Computed values

MgPt₄PdSb (space group P4/mmm, no. 123), +1.5% biaxial strain in the (001) plane, other dimensions held by PBEsol+DMFT => largest lasting magnetic moment of any d shell in the paramagnetic regime 0.015 Bohr magnetons, instantaneous d-shell moment (maximum over sites) 0.661 Bohr magnetons, ratio of the quasiparticle effective mass to the band mass 1.005
ScPtAu7 (space group Imm2) by DFT-PBEsol => enthalpy of formation -0.3 eV per atom
Rb2MgHgF6 (space group Fm-3m) by vdW-DF-cx => bulk elastic modulus 60 GPa
CeSF (space group P63/mmc) by PBEsol+SOC => DOS near E_F (about ±0.2 eV) 2.869 states/eV per atom, largest on-site spin moment 0.844 Bohr magnetons, largest orbital moment magnitude on any atom 0.926 Bohr magnetons